Computed values

trigonal Zn₆SSe₄Te (P3m1) was studied in DFT (PBEsol), where its hole mass (harmonic mean over directions) equals 0.265 m_e, its shear modulus (Hill average) equals 27.79 GPa, its Young's modulus (Hill average) equals 72.70 GPa, its elastic constant C11 equals 102.1 GPa and its elastic constant C12 equals 47.03 GPa.